RuZrPb$_{2}$O$_{6}$ in #99 by MACE-MPA-0 (machine-learned potential) => formation energy from the elements -1.82 eV per atom
SnCdTe$_{2}$ in #187 by rVV10 => formation energy from the elements -0.13 eV per atom
PbLaGe in #187 by PET-OMat-S (machine-learned potential) => formation energy from the elements -0.43 eV per atom
Zn$_{3}$LaSi$_{2}$ in #191 by PBE+rVV10L => formation energy from the elements -0.19 eV per atom
In2GaAlO6 in P-6m2 by LDA => formation energy from the elements -2.27 eV per atom
ZnAu$_{3}$ in #221 by PET-OMAD-S (machine-learned potential) => formation energy from the elements -0.15 eV per atom
Ge$_{2}$SSe in #1 by rVV10 => formation energy from the elements -0.34 eV per atom
zirconium dioxide (ZrO$_{2}$) in #62 by r2SCAN => formation energy from the elements -3.58 eV per atom [lab value: ZrO2 (phase not stated): formation enthalpy = -1097 kJ/mol (298 K)]